Calculated properties

rev-vdW-DF2//r2SCAN+rVV10 predicts that tris(tert-butoxy)(hydroxy)silane adsorbed on a full inhibitor layer of aniline (bound by aniline → C6H6N* + ½ H2; 2.7 per nm²), less one molecule per cell, on bare W(110) (1.48 nm² cell) (remark: not checked against measurements) has a ΔE_ads for the molecularly adsorbed state (negative = stable) of -1.34 eV. r2SCAN+rVV10 predicts that TiBr4 adsorbed on a full inhibitor layer of butanethiol (bound by BuSH → C4H9S* + ½ H2; 5.6 per nm²), less one molecule per cell, on bare (100) face of TiN (slab cell with a surface area of 1.78 nm²) (remark: the reference layer relaxed to a lower form) has a nearest-neighbor distance from the molecule's Br to inhibitor H of 2.98 Å, a precursor Ti height relative to the top of the undisturbed layer (highest heavy atom) of 2.6 Å and a q_Bader of the adsorbed molecule of -0.19 e. transition-state theory on HSE06-D3(BJ)//r2SCAN+rVV10 predicts that triisobutylaluminium adsorbed on a full inhibitor layer of (dimethylamino)trimethylsilane (bound by SiMe3(NMe2) + H* → SiC3H9* + C2H7N; 2.8 per nm²) on a-SiO2 slab with 4.1 surface OH per nm² (slab cell with a surface area of 1.45 nm²) (remark: not checked against measurements; one patch of a glass that a learned potential made; the slab has a lower form; with estimated vibrations) has a 150 °C rate constant for desorption as the intact molecule, as log10(k/s⁻¹) of 11.1 and a 250 °C rate constant for desorption as the intact molecule, as log10(k/s⁻¹) of 12.7. transition-state theory on ωB97M-V//r2SCAN+rVV10 predicts that bis(acetylacetonato)dioxomolybdenum adsorbed on a full inhibitor layer of bis(dimethylamino)dimethylsilane (bound by SiMe2(NMe2)2 + H* → SiC4H12N* + C2H7N; 1.8 per nm²) on a-Al2O3 slab with 7.2 surface OH per nm² (lateral cell area 1.11 nm², under 10 Pa of gas) (remark: not checked against measurements; crowded by its periodic images; one patch of a glass that a learned potential made; the slab has a lower form; with estimated vibrations) has a base-10 logarithm of the equilibrium fractional coverage of the intact adsorbate at 250 °C, without reactions of -7.3. r2SCAN+rVV10 gives the reaction MoO2Cl2 → MoO2Cl* + Cl* at a full inhibitor layer of aniline (bound by aniline → C6H6N* + ½ H2; 3.9 per nm²), less one molecule per cell, on (110) face of molybdenum with a half monolayer of atomic oxygen adsorbed in threefold hollow positions (2×1 periodicity) (slab cell with a surface area of 1.82 nm²) (remark: the inhibitors move aside, over an unknown barrier) a Bader charge on the reacting O atom in the transition state of -1.17 e and a Bader charge on the reacting Cl atom in the transition state of -0.58 e. rev-vdW-DF2//r2SCAN+rVV10 predicts that the reaction Ru(EtCp)2 → C14H17Ru* + H* (by C-H scission; Ru(EtCp)2 = bis(ethylcyclopentadienyl)ruthenium) at a full inhibitor layer of benzoic acid (bound by PhCOOH → C7H5O2* + ½ H2; 1.9 per nm²), less one molecule per cell, on bare Ru(0001) (1.57 nm² cell) (remark: not checked against measurements; an unconfirmed saddle; the inhibitors move aside, over an unknown barrier) has an ETS − E(separated reactants) of -1.13 eV, an activation energy from the adsorbed state of 1.00 eV and a shift of the transition-state energy by the inhibitor, inhibited less uninhibited surface, each at its best site of 0.70 eV. r2SCAN+rVV10 gives the reaction C8H20NSi* + H2O → SiMe2(nBu)(NMe2) + OH* at a full inhibitor layer of butyl(dimethylamino)dimethylsilane (bound by SiMe2(nBu)(NMe2) → SiC8H20N* + ½ H2; 1.3 per nm²) on clean Cu(111) surface (slab cell with a surface area of 1.48 nm²) a ZPE(TS) − ZPE(separated reactants) of -0.03 eV. transition-state theory on r2SCAN+rVV10 (no better than guessing on published processes) predicts that the initial uptake of tricarbonyl(2,3-dimethylbutadiene)ruthenium with no inhibitor on bare NiAl(110) versus methylated amorphous SiO2 (a model of SiOCH), with 2.8 Si-CH3 and 1.4 OH per nm² (precursor pressure at the surface 10 Pa) (remark: this method missed its lab check on sticking probabilities; first steps on ideal surfaces, not a film's selectivity; one patch of a glass that a learned potential made; the slab may have a lower form; this approach missed its lab check on selectivity; uptake on NiAl(110) may be too high; uptake on SiOCH may be too low) has a log10 of the uptake rate on NiAl(110) over that on SiOCH at 150 °C of 13.3.